First-principles data

6H-SiC(0001) covered by VIr was studied in r2SCAN with HSE06 band edges (remark: this method failed its lab check), where its n-type Schottky barrier height equals 0.95 eV and its p-type Schottky barrier height equals 1.96 eV.
Within r2SCAN+rVV10, Im-3m K(110) on F-43m SiC(110) is found to have a d_min (film–substrate) of 2.77 angstrom and an interfacial dipole shift of -2.16 eV.
Within r2SCAN+rVV10 with HSE06 band edges, La2Zr2O7(110) covered by As2Se3(010) is found to have a VBM of As2Se3 relative to La2Zr2O7 of 1.28 eV and a CBM of As2Se3 relative to La2Zr2O7 of -2.30 eV.
Within HSE06 + spin-orbit coupling, an In0.125Ga0.875As0.6875P0.3125/AlAs heterostructure grown on GaAs(001) is found to have a CBM of AlAs relative to In0.125Ga0.875As0.6875P0.3125 of 0.063 eV, a VBM of In0.125Ga0.875As0.6875P0.3125 relative to AlAs of 0.469 eV, a calculated Eg(In0.125Ga0.875As0.6875P0.3125) of 1.439 eV and a calculated Eg(AlAs) of 1.971 eV.